DFT results

[r²SCAN] hexagonal MnS (manganese(II) sulfide) (P63mc), at 2 GPa (remark: doubtful: it includes the strain energy of another functional's geometry): enthalpy relative to the NiAs-type phase = 429.2 meV/atom